Compound & Symmetry & Case & Theory & Result \\
\hline
AuTi$_3$ & P4/mmm & (001)-plane biaxial strain: +2%, cell clamped out of plane & LDA+SOC & density of states within about 0.2 eV of the Fermi level 1.093 states/eV per atom; mean Fermi velocity 1.907 10⁵ m/s \\
ordered K$_{0.5}$Na$_{1.5}$HOCl & Pm & - & DFT-r2SCAN & density 2.156 g/cm³; mean distance to the nearest neighbour 1.900 Å; lattice constant a 5.934 Å; lattice constant b 3.766 Å; lattice constant c 7.567 Å; β of the conventional cell 104.2 ° \\
Na$_2$SiS$_3$ & Cmc2$_1$ & at the lattice parameters of Ag$_2$SiS$_3$ & DFT-r2SCAN & lowest optical phonon at the zone centre (negative if imaginary) -28.65 cm⁻¹; mean electronic relative permittivity 3.696; long-wavelength refractive index (mean over directions) 1.923 \\
GaPd$_2$Zr & Fm$\bar{3}$m & - & MS2 & formation energy -0.77 eV per atom \\